## wurtzite Al0.75Sc0.25N with Zr on 6.25% of the cation sites and compensating vacancies on 2.08% of the cation sites, (0001) film at -3% biaxial strain, one quasi-random Al32Sc12Zr3N48 cell, uniform polarization reversal through the layered hexagonal structure
r²SCAN+rVV10 results
remark: this method missed its lab check; real films switch at far lower fields
homogeneous-switching coercive field from the path's steepest slope, forward: 32.2 MV/cm
intrinsic coercive field from the maximum slope of the switching path, backward: 32.0 MV/cm

## polar orthorhombic (Pca21) HfO2 with Mg on 6.25% of the cation sites and Mo on 6.25% of the cation sites, σ = 0, one Hf28Mg2Mo2O64 SQS supercell, coherent polarization reversal with polar/spacer layer exchange
DFT-r2SCAN results
remark: the same calculation in r2SCAN+rVV10 missed its lab check; another path to the same state is lower; real films switch at far lower fields
homogeneous-switching coercive field from the path's steepest slope, forward: 20.9 MV/cm
intrinsic coercive field from the maximum slope of the switching path, backward: 16.1 MV/cm

## wurtzite-type AlN with calcium substituted on 12.5% and tin on 12.5% of the cation sites, stress-free, single Al36Ca6Sn6N48 special quasirandom structure, collective polarization reversal through the hexagonal-BN-like intermediate
DFT-r2SCAN results
remark: the same calculation in r2SCAN+rVV10 missed its lab check; real films switch at far lower fields
homogeneous-switching coercive field from the path's steepest slope, forward: 30.0 MV/cm
intrinsic coercive field from the maximum slope of the switching path, backward: 27.3 MV/cm

## polar orthorhombic (Pca21) ZrO2 with N on 1.56% of the anion sites and H on 1.56% of the anion sites, Zr32O62NH simulation cell under stress-free conditions, homogeneous 180° switching with the roles of the ferroelectric and spacer layers reversed
DFT (LDA) results
remark: the same calculation in r2SCAN+rVV10 missed its lab check; real films switch at far lower fields
homogeneous-switching coercive field from the path's steepest slope, forward: 10.0 MV/cm
intrinsic coercive field from the maximum slope of the switching path, backward: 8.4 MV/cm

## Ti-doped polar orthorhombic HfO2 (Pca2₁) with Ti on 12.5% of cation sites, (001) film, +2% biaxial strain, Hf28Ti4O64 SQS cell, homogeneous polarization switching via Pbcm with O crossing the cation planes
r²SCAN+rVV10 results
remark: this method missed its lab check; real films switch at far lower fields
homogeneous-switching coercive field from the path's steepest slope, forward: 15.3 MV/cm
intrinsic coercive field from the maximum slope of the switching path, backward: 15.2 MV/cm

## vacancy-compensated Y-doped Pca2₁ HfO2, Y on 6.25% of cation sites and vacancies on 1.56% of O sites, (111) film, +3% biaxial strain, Hf30Y2O63 SQS cell, homogeneous polarization switching via Pbcm with O crossing the cation planes
DFT-PBEsol results
remark: the same calculation in r2SCAN+rVV10 missed its lab check; real films switch at far lower fields
homogeneous-switching coercive field from the path's steepest slope, forward: 20.6 MV/cm
intrinsic coercive field from the maximum slope of the switching path, backward: 19.2 MV/cm

## polar orthorhombic (Pca21) ZrO2 with Sr on 6.25% of the cation sites and Mo on 6.25% of the cation sites, σ = 0, one Zr28Sr2Mo2O64 SQS supercell, coherent polarization reversal with polar/spacer layer exchange
DFT (LDA) results
remark: the same calculation in r2SCAN+rVV10 missed its lab check; real films switch at far lower fields
homogeneous-switching coercive field from the path's steepest slope, forward: 8.9 MV/cm
intrinsic coercive field from the maximum slope of the switching path, backward: 8.3 MV/cm